Simulation summary

## monoclinic AuInSn3 (No. 9)
DFT-r2SCAN results
shortest Sn–neighbor distance in the first coordination shell: 2.856 Å
distance from tin to the furthest atom in its first coordination sphere: 3.061 Å